DFT results

According to rev-vdW-DF2, the reaction MoO(NH)Cl2* → MoOCl2* + NH* on Mo/N-terminated β-Mo2N(001) has a Mo-N distance in the transition state (breaking bond) of 2.74 Å, a magnitude of the transition state's imaginary frequency (rigid slab) of 99 cm-1, a net Bader charge on the adsorbate in the transition state of -1.80 e and a zero-point correction to the forward barrier of -0.03 eV.